Calculated properties

[rev-vdW-DF2] H loss from adsorbed cyclopentadienyl to give cyclo[CCHCHCHCH]* and H* on Al-terminated Ni₂Al₃(101̄1) (remark: a much lower path may exist): stretched C-H bond length in the TS geometry (bond breaking) = 1.53 angstrom, magnitude of the imaginary frequency at the transition state in the rigid-slab approximation = 695 cm⁻¹, net charge on the adsorbate at the saddle point (Bader partitioning) = -2.40 e, ΔZPE‡ (forward) = -0.16 eV
[rev-vdW-DF2] loss of one H atom from adsorbed (CH₃)₃CNH₂ to the Mo(110) surface, leaving CH₃C(CH₂)(CH₃)NH₂* and H*, at an iodine precoverage of 5.3 atoms per nm², in-plane cell area 1.12 nm²: stretched C-H bond length in the TS geometry (bond breaking) = 1.60 angstrom, magnitude of the imaginary frequency at the transition state in the rigid-slab approximation = 948 cm⁻¹, net charge on the adsorbate at the saddle point (Bader partitioning) = -0.40 e, ΔZPE‡ (forward) = -0.18 eV
[rev-vdW-DF2] reaction Rh(EtCp)(cod)* → Rh(cyclo[C(CHCH3)CHCHCHCH])(cod)* + H* on Rh(111) precovered with 5.7 NH per nm², 1.57 nm² cell, cod: 1,5-cyclooctadiene: stretched C-H bond length in the TS geometry (bond breaking) = 1.43 angstrom, magnitude of the imaginary frequency at the transition state in the rigid-slab approximation = 816 cm⁻¹, net charge on the adsorbate at the saddle point (Bader partitioning) = -0.06 e, ΔZPE‡ (forward) = -0.26 eV
[rev-vdW-DF2] the reaction CH3CHCH2N(CH3)CH3* → CH3N(CH3)CH2CHCH2* + H* on Al/Cu-terminated θ-CuAl2(101): stretched C-H bond length in the TS geometry (bond breaking) = 1.77 angstrom, magnitude of the imaginary frequency at the transition state in the rigid-slab approximation = 499 cm⁻¹, net charge on the adsorbate at the saddle point (Bader partitioning) = -0.91 e, ΔZPE‡ (forward) = -0.17 eV
[rev-vdW-DF2] the reaction Ru(chd)(CO)3* → Ru(cyclo[CH2CHCHCHCHCH])(CO)3* + H* on Al-terminated RuAl(100) precovered with 1.9 CH3CH(CH2)CH3 per nm², 1.61 nm² cell, chd: 1,3-cyclohexadiene: stretched C-H bond length in the TS geometry (bond breaking) = 1.52 angstrom, magnitude of the imaginary frequency at the transition state in the rigid-slab approximation = 1220 cm⁻¹, net charge on the adsorbate at the saddle point (Bader partitioning) = -2.10 e, ΔZPE‡ (forward) = -0.21 eV
[rev-vdW-DF2] the reaction HCO* → CO* + H* on Si/Ti-terminated Ti5Si3(0001) (remark: the program warned about an electronic state): stretched C-H bond length in the TS geometry (bond breaking) = 1.42 angstrom, magnitude of the imaginary frequency at the transition state in the rigid-slab approximation = 335 cm⁻¹, net charge on the adsorbate at the saddle point (Bader partitioning) = -1.29 e, ΔZPE‡ (forward) = -0.14 eV
[rev-vdW-DF2] *CH₃NH₂ → *CH₂NH₂ + *H on Mo₅Si₃(110) (Si-terminated): stretched C-H bond length in the TS geometry (bond breaking) = 1.58 angstrom, magnitude of the imaginary frequency at the transition state in the rigid-slab approximation = 959 cm⁻¹, net charge on the adsorbate at the saddle point (Bader partitioning) = -0.27 e, ΔZPE‡ (forward) = -0.15 eV
[rev-vdW-DF2] reaction cyclo[CH₂CHCHCHCHCHCHCH]* → cyclo[CHCHCHCHCHCHCHCH]* + H* on Al/Cu-terminated η2-CuAl(001) (axes b < c < a): stretched C-H bond length in the TS geometry (bond breaking) = 1.57 angstrom, magnitude of the imaginary frequency at the transition state in the rigid-slab approximation = 723 cm⁻¹, net charge on the adsorbate at the saddle point (Bader partitioning) = -1.26 e, ΔZPE‡ (forward) = -0.18 eV